DFT results

- CrLiO4P (P2_1/m, no. 11): r²SCAN+U electron effective mass 11.00 electron masses
- GeIn2MnO6 (R3, no. 146): r²SCAN+U electron effective mass 0.25 electron masses
- As2LiRbSn (C2/m, no. 12): r²SCAN+rVV10 electron effective mass 0.14 electron masses
- BaH3N3NaO6P3 (C2/m, no. 12): r2SCAN electron effective mass 0.52 electron masses
- manganese metasilicate clinopyroxene: r²SCAN+U electron effective mass 0.46 electron masses
- BiCs2Tl (P2_1/m, no. 11): r²SCAN+rVV10 electron effective mass 0.76 electron masses
- tetragonal strontium zirconate: r2SCAN electron effective mass 0.70 electron masses
- O6SrTe2Tl2 (C2/m, no. 12): r²SCAN+rVV10 electron effective mass 0.50 electron masses
- CsTe4Y (P4/nbm, no. 125): r²SCAN+rVV10 electron effective mass 0.61 electron masses
- Ag2Cs2Se4U (C2/m, no. 12): r²SCAN+rVV10 electron effective mass 8.10 electron masses
- Cu3S3Tm (R-3, no. 148): r2SCAN electron effective mass 0.84 electron masses
- cubic double perovskite barium bismuthate: HSE06+SOC electron effective mass 0.20 electron masses
- AuCsS2Se (C2/c, no. 15): r²SCAN+rVV10 electron effective mass 0.60 electron masses
- LiFeGeO4 (Imma): r²SCAN+U electron effective mass 2.80 electron masses
- CrI6Tl4 (P4/mnc, no. 128): r²SCAN+U+rVV10 electron effective mass 0.90 electron masses
- Br6K2MgSr (P2_1/c, no. 14): r²SCAN+rVV10 electron effective mass 0.35 electron masses
- K2TlPdF6 (C2/m): r2SCAN electron effective mass 2.30 electron masses
- Mg3IrO6 (R-3): HSE06 electron effective mass 2.40 electron masses
- Na6MnS4 (P63mc): r2SCAN electron effective mass 0.37 electron masses
- AtCl4K (I4/mcm, no. 140): r²SCAN+rVV10 electron effective mass 1.20 electron masses
- Rb2AgBrCl3 (Amm2): r²SCAN+rVV10 electron effective mass 7.80 electron masses
- HfV2O7 (hafnium pyrovanadate) (Pa-3, no. 205): r2SCAN electron effective mass 1.10 electron masses
- pentahydrite (MgSO4·5H2O): r²SCAN+rVV10 electron effective mass 0.53 electron masses
- Cl6CrCsZn (P312, no. 149): r²SCAN+U+rVV10 electron effective mass 45.00 electron masses
- C2HCuN4O2 (P2_12_12_1, no. 19): r²SCAN+rVV10 electron effective mass 7.30 electron masses
- As3ClMn5O12 (P6_3/m, no. 176): r²SCAN+U electron effective mass 0.39 electron masses
- HS2Ta (R3m, no. 160): r²SCAN+rVV10 electron effective mass 0.71 electron masses
- AlBaLaO4 (P2_1/m, no. 11): r2SCAN electron effective mass 1.30 electron masses
- MoO3 (molybdenum trioxide) (Pc, no. 7): r2SCAN electron effective mass 1.30 electron masses
- C3H5N7O2 (Cc): r²SCAN+rVV10 electron effective mass 7.00 electron masses
- C6H6N6O3 (P2_1/m, no. 11): r²SCAN+rVV10 electron effective mass 21.00 electron masses
- Br6Cs2Re (Fm-3m, no. 225): r²SCAN+rVV10 electron effective mass 1.90 electron masses